First-principles data

Hg<sub>5</sub>In<sub>2</sub>S<sub>8</sub> [I-4m2] was studied in HSE06, where its calculated minimum vertical gap between the valence and conduction bands equals 1.30 eV and its calculated fundamental gap including spin–orbit effects equals 1.28 eV.
Ba2P2O7 [Pnma] was studied in HSE06, where its calculated minimum vertical gap between the valence and conduction bands equals 7.04 eV and its calculated fundamental gap including spin–orbit effects equals 7.04 eV.